Q: What does DFT-HSE06 give for a Cd dopant on a Cu site in 3R β-CuCNS (25% Cd doping) (remark: doubtful)?
A: The net spin moment of the cell is 0.500 μB and the largest spin moment on one atom is 0.146 μB.

Q: What does AM05 give for a neutral vacancy on the Cl sublattice in CsCdTlCl6 (P312, no. 149) (supercell size: 27 atoms)?
A: The net spin moment of the cell is 1 μB and the largest spin moment on one atom is 0.291 μB.

Q: What does r2SCAN+D3(BJ)-ATM give for a Mg dopant on a P site in a sheet of AgP2VS6 (sublattice concentration 1/4) (remark: not the ground state)?
A: The net spin moment of the cell is 3 μB and the largest spin moment on one atom is 1.819 μB.

Task: estimate the DFT-r2SCAN result for a Li dopant on a Cu site (site 2 of 2) in pseudolyonsite (Cu3V2O8) (sublattice concentration 1/6) (remark: not the ground state).
Answer: net spin moment of the cell 4 μB and largest spin moment on one atom 0.649 μB

Task: estimate the rSCAN result for Au substituting for Te in TeO3 (R-3c) (25% Au).
Answer: net spin moment of the cell 1 μB and largest spin moment on one atom 0.115 μB

Q: What does mBJ give for a Li dopant on a Si site in reidite (ZrSiO4) (I41/a, no. 88) (sublattice concentration 1/4)?
A: The net spin moment of the cell is 3 μB and the largest spin moment on one atom is 0.748 μB.

Q: What does r2SCAN+D3(BJ) give for an As dopant on a Se site in MgAg2SnSe4 (I-42m, no. 121) (12.5% As doping) (remark: doubtful)?
A: The net spin moment of the cell is 0.500 μB and the largest spin moment on one atom is 0.141 μB.

Q: What does DFT (LDA) give for Cu substituting for Ge (site 2 of 3) in CaGeO3 wollastonite (P-1) (1 in 6)?
A: The net spin moment of the cell is 3 μB and the largest spin moment on one atom is 0.959 μB.